Calculated properties

1. hexagonal LiO (P63/mmc), Ti substituting for Li (site 2 of 2), 1 in 16: LDA net magnetic moment of the simulation cell (spin only) 3 μ_B, largest local magnetic moment (spin contribution) 0.259 μ_B
2. calcium aluminum oxide CaAl2O4 (P21/m, monoclinic), C_{O} (site 3 of 4), 12.5% C substitution: r2SCAN net magnetic moment of the simulation cell (spin only) 2 μ_B, largest local magnetic moment (spin contribution) 1.091 μ_B
3. Li8N2Te (I41md, tetragonal), As_{Te}, on 1 of 4 sublattice sites: HSE06 (remark: doubtful) net magnetic moment of the simulation cell (spin only) 0.250 μ_B, largest local magnetic moment (spin contribution) 0.041 μ_B
4. L12 CrPt3 (Pm-3m, cubic), Al_{Pt}, on 1 of 24 sublattice sites: r2SCAN (remark: doubtful) net magnetic moment of the simulation cell (spin only) 24.02 μ_B
5. Ge2OF4 (Cc, monoclinic), V_{F}^{0} (site 4 of 4), 28 atoms/cell: LDA (remark: doubtful: the moment doesn't fit the electron count, so bands are partly filled on this k-mesh) net magnetic moment of the simulation cell (spin only) 0.500 μ_B, largest local magnetic moment (spin contribution) 0.227 μ_B
6. magnesium cobalt tungsten oxide Mg2CoWO6 (R3, rhombohedral), V_{W}^{0}, 40 atoms/cell: PBEsol+SOC net magnetic moment of the simulation cell (spin only) 11.98 μ_B, largest local magnetic moment (spin contribution) 2.573 μ_B, largest orbital moment magnitude on any atom 0.176 μ_B
7. silver mercury tin selenide Ag2HgSnSe4 (Pmn21, orthorhombic), substitutional vanadium impurity at the tin site, on 1 of 4 sublattice sites: PBEsol net magnetic moment of the simulation cell (spin only) 0.925 μ_B, largest local magnetic moment (spin contribution) 0.907 μ_B
8. CaZrTeO6 (P312, trigonal), H_{O}, on 1 of 18 sublattice sites: r2SCAN net magnetic moment of the simulation cell (spin only) 1 μ_B, largest local magnetic moment (spin contribution) 0.144 μ_B